## BaScAlO₄ (space group Imma)
TASK results
computed E_gap: 3.92 eV

## YMnRh₂ (space group P4/mmm)
PET-OMat-S (machine-learned potential) results
lowest zone-centre optic mode frequency (negative when imaginary): 99.12 cm^-1

## Pb3Cu2O5 (space group Immm)
PBEsol results
enthalpy of formation: -0.84 eV/atom

## Sc₂Rh₄ZnAl (space group P4/mmm)
MACE-MPA-0 (machine-learned potential) results
lowest zone-centre optic mode frequency (negative when imaginary): 123.3 cm^-1